Q: What does PET-OMat-S (machine-learned potential) give for Mg$_{2}$SSe (R$\bar{3}$m, #166) ((11$\bar{2}$0)-plane biaxial strain: -1.2%)?
A: The lowest zone-center optical phonon frequency (negative if imaginary) is 130.3 1/cm.

Task: estimate the HSE06@PBE result for GeO$_{6}$Si$_{2}$ (C222, #21) (ε$_{biax}$ = +2% in the (001) plane, all other strains zero).
Answer: calculated minimum direct band gap 6.496 eV

Q: What does PW91 give for La$_{2}$NiS$_{6}$Si (P4/mmm, #123)?
A: The density of states N(E) averaged over approximately E$_{F}$ ± 0.2 eV is 0.302 states/eV per atom.

Task: estimate the GGA-PBEsol result for CdIn$_{4}$MgO$_{8}$ (F$\bar{4}$3m, #216) (-3% [110] uniaxial strain).
Answer: cell volume per atom 13.3 Å³/atom

Task: estimate the PET-OMat-S (machine-learned potential) result for Fe2RuPd2Ni3 (Pmm2) (+1.5% biaxial strain in the (010) plane, other dimensions held).
Answer: strain energy per atom 6.713 meV atom⁻¹ and average in-plane stress (σ$_{xx}$ + σ$_{yy}$)/2 (tensile > 0) 5.557 GPa

Q: What does PBE+D3(BJ) give for Al$_{2}$LaLuO$_{6}$ (R32, #155) ((0001)-plane biaxial strain: +3%)?
A: The calculated minimum direct band gap is 4.687 eV.

Task: estimate the revPBE result for CoPt2Ni (Pmmm).
Answer: density of states N(E) averaged over approximately E$_{F}$ ± 0.2 eV 1.113 states/eV per atom, average v$_{F}$ 3.256 10⁵ m/s, DOS spin polarization near E$_{F}$ -56.21 % and largest atomic spin magnetic moment 1.931 Bohr magnetons

Q: What does DFT-LDA give for TaNbC2 (P3m1) (on the lattice of TaNbN2)?
A: The density of states N(E) averaged over approximately E$_{F}$ ± 0.2 eV is 0.674 states/eV per atom and the average v$_{F}$ is 4.052 10⁵ m/s.

Task: estimate the PET-OMat-S (machine-learned potential) result for CdSSeZn (P3m1, #156) (ε$_{biax}$ = -2.25% in the (0001) plane, all other strains zero).
Answer: lowest zone-center optical phonon frequency (negative if imaginary) 42.90 1/cm

Q: What does GGA-PBE give for Au$_{10}$CrHg$_{2}$Mg$_{3}$ (Pmm2, #25)?
A: The cell parameter a is 4.812 Å, the b-axis length is 11.79 Å and the c lattice constant is 5.131 Å.

Task: estimate the GGA-PBE result for Cu (Fm-3m).
Answer: density of states N(E) averaged over approximately E$_{F}$ ± 0.2 eV 0.307 states/eV per atom and average v$_{F}$ 10.76 10⁵ m/s

Task: estimate the GGA-PBE result for C$_{2}$CuGaO$_{6}$ (R$\bar{3}$, #148) (remark: doubtful).
Answer: directional harmonic mean hole mass ⟨1/m$_{h}$*⟩⁻¹ 5.686 m_0